DFT results

Sc2AlSnC in P4/mmm by r2SCAN -> elastic constant (C11) 209 GPa, elastic constant (C12) 49.2 GPa, elastic constant (C13) 68.5 GPa, elastic constant (C33) 201 GPa, elastic constant (C44) 83.2 GPa, elastic constant (C66) 42.3 GPa
IrCuZn in C2/m, no. 12 by r2SCAN -> elastic constant (C11) 327 GPa, elastic constant (C12) 154 GPa, elastic constant (C13) 129 GPa, elastic constant (C22) 239 GPa, elastic constant (C23) 174 GPa, elastic constant (C33) 282 GPa
V3Fe2Ga2 in R-3m, no. 166 by r2SCAN -> elastic constant (C11) 269 GPa, elastic constant (C12) 75.6 GPa, elastic constant (C13) 44.7 GPa, elastic constant (C33) 282 GPa, elastic constant (C44) 53.0 GPa, elastic constant (C14) 35.6 GPa
zinc nitrate in Pa-3, no. 205 by r2SCAN -> elastic constant (C11) 57.8 GPa, elastic constant (C12) 45.5 GPa, elastic constant (C44) 22.7 GPa
MgMnF4 in P2_1/c, no. 14 by r2SCAN+U -> elastic constant (C46) -20.8 GPa
YWO4 in C2 by r2SCAN+U -> elastic constant (C11) 295 GPa, elastic constant (C12) 99.8 GPa, elastic constant (C13) 136 GPa, elastic constant (C22) 239 GPa, elastic constant (C23) 103 GPa, elastic constant (C33) 277 GPa
Sc3Pd4In in P4/mmm, no. 123 by r2SCAN -> elastic constant (C11) 188 GPa, elastic constant (C12) 81.0 GPa, elastic constant (C13) 106 GPa, elastic constant (C33) 155 GPa, elastic constant (C44) 47.5 GPa, elastic constant (C66) 23.5 GPa
cubic lanthanum oxide in Ia-3, no. 206 by r2SCAN -> elastic constant (C11) 164 GPa, elastic constant (C12) 95.7 GPa, elastic constant (C44) 49.3 GPa
CaLa2YSb4 in P2/m, no. 10 by r2SCAN+rVV10 -> elastic constant (C46) 18.6 GPa
B33 HfPt by r2SCAN -> elastic constant (C11) 226 GPa, elastic constant (C12) 121 GPa, elastic constant (C13) 174 GPa, elastic constant (C22) 321 GPa, elastic constant (C23) 154 GPa, elastic constant (C33) 302 GPa
Ni2Rh3Ir2 in P-1, no. 2 by r2SCAN -> elastic constant (C24) 23.0 GPa, elastic constant (C25) 13.1 GPa, elastic constant (C26) -40.0 GPa, elastic constant (C34) -26.3 GPa, elastic constant (C35) 11.7 GPa, elastic constant (C36) 16.5 GPa
ZrTaCu2Ge4 in P4mm, no. 99 by r2SCAN -> elastic constant (C11) 247 GPa, elastic constant (C12) 98.6 GPa, elastic constant (C13) 98.7 GPa, elastic constant (C33) 208 GPa, elastic constant (C44) 102 GPa, elastic constant (C66) 114 GPa